Computed values

the gas-phase reaction SnF2 → SnF + F by PBE0-D3(BJ) => initial-state Sn-F bond length for the ligand that is lost 1.934 Å, total Wiberg-Mayer bond order to the leaving ligand 0.67, relaxed force constant of the bond that breaks 339 N/m, Σq_Bader over the atoms of the leaving ligand, reactant state -0.74 e, non-ZPE-corrected dissociation energy to fragments in their unrelaxed geometries 514 kJ/mol